Formula	Symmetry	System	observed	Functional	Remark	Work function [eV]
IrAl	-	(110) slab, ~11 Å thick, outermost Al replaced by W	-	rev-vdW-DF2	-	5.20
Ag	-	(001) slab, ~10 Å thick, outermost Ag replaced by Ir	-	PBE	-	5.57
HfCoNiSi2 (0 1 0) surface	C2/m	3.7 Å thick layer	-	r²SCAN	-	4.75
Zr2CN	P4/mmm	(110) surface, 7.0 Å film	-	PBE	-	2.96
In5GaS6	-	Zn substitutional on In (Zn_In) (site 2 of 3) in a sheet, 1 out of 15	-	PBE+D3	doubtful	6.03
TiAl2 (1 0 0) surface	Cmmm	11.8 Å thick layer	-	PBEsol	-	4.24
RuPdGe2 (1 0 0) surface	P2_1	14.5 Å thick layer	-	PBEsol	-	4.47
La2MnGa6	-	(111) film, about 10 Å thick (on the ordered crystal's own axes), with Al for the outermost Ga	-	PBEsol	-	3.97
W (1 1 1) surface	-	7.3 Å thick layer	work function 4.6 eV ((111) face, clean substrate before CO adsorption)	optB86b-vdW	-	4.48
HfTe2	-	2D form	-	LDA	-	5.05
FeB-type TiSi	Pnma	(010) surface, 9.1 Å film	-	PBEsol	-	3.98
Pd2Si (10-10) surface	P-62m	22.4 Å thick layer	Pd2Si (P-62m): work function 5.1 eV (approximate mid-value of reported values)	r²SCAN	-	4.73
ScAu2In (1 1 0) surface	Fm-3m	7.1 Å thick layer	-	PBEsol	-	4.24
PtSSe	-	N substitutional on S (N_S) in a sheet, 1 out of 12	-	PBEsol	doubtful	5.64
LiMg2 (10-10) surface	R32	9.5 Å thick layer	-	PBE	-	3.28
LaTe3	-	2D form	-	PBEsol	-	5.46
ZrPtSi2 (1 0 0) surface	Pmn2_1	4.1 Å thick layer	-	PBEsol	-	4.53
LiFeP (1 0 0) surface	P4/nmm	7.3 Å thick layer	-	LDA	doubtful	4.47
BaNa9 (11-20) surface	P-6m2	5.8 Å thick layer	-	PBE	-	2.66
ordered W0.5Mo0.5Si2 (1 0 0) surface	C2/m	11.8 Å thick layer	-	PBEsol	-	4.58
Fe2Ni	-	(10-10) slab, approximately 10 Å thick, {211} in cubic notation, with manganese replacing the outermost iron	-	PBE	-	3.95
gamma-CuTi-type TiAg (1 0 0) surface	-	5.7 Å thick layer	-	PBEsol	-	3.72
SnSi2CGe2 (1 0 0) surface	Imm2	5.8 Å thick layer	-	PBEsol	-	4.74
MnP-type PtSi (0 0 1) surface	-	6.0 Å thick layer	PtSi (Pnma): work function 5.4 eV (300 K)	PBE	-	4.71